First-principles data

Calculations on the (001) facet of Ta3Mo3N4 (P4mm) (outermost layer N, subsurface Ta, Mo, Ta, N, N and Ta) with r2SCAN yield an electron work function of 2.88 eV.

Calculations on Ti substituting for Nb in scandium niobate (Pnc2) with r2SCAN with HSE06 band edges yield a (+2/+1) thermodynamic transition level above the valence band edge of 0.75 eV, a (+2/+1) thermodynamic transition level below the conduction band edge of 4.17 eV, a (+1/0) thermodynamic transition level above the valence band edge of 0.89 eV and a (+1/0) thermodynamic transition level below the conduction band edge of 4.03 eV.